First-principles data

crystal & space group & system & theory & remark & result \\
\hline
LuTaO$_{4}$ & P2/c & phosphorus at the oxygen position (4-fold site), 1 in 16 & Hartree-Fock & - & net magnetic moment of the simulation cell (spin only) 1 μ_B; highest spin moment of any atom 0.576 μ_B \\
TiPt2 & Immm & (010) surface, 5.7 Å film & HSE03+SOC & - & work function 4.49 eV \\
FeNbGe2 & P4/nmm & Ti substituting for Nb, 1 in 8 & r²SCAN+rVV10 & doubtful: it includes the strain energy of another functional's geometry & substitution energy E$_{sub}$ -0.40 eV \\
Sr$_{6}$Ga$_{9}$Al$_{13}$Zn$_{2}$ & C222 & far pair & hybrid DFT (HSE06) & - & D(E) averaged from about 0.4 eV below to about 0.4 eV above E$_{F}$ 0.199 states/eV per atom \\